First-principles data

[DFT-PBEsol] BaTcN3 [Cmcm]: cell volume per atom = 15.8 Å³/atom
[DFT (r2SCAN)] InW2Si3 [P4mm]: average nearest-neighbor distance = 2.608 Å, a-axis lattice constant = 3.242 Å, c lattice constant = 8.604 Å, average distance from the In site to its 10 nearest neighbors = 2.909 Å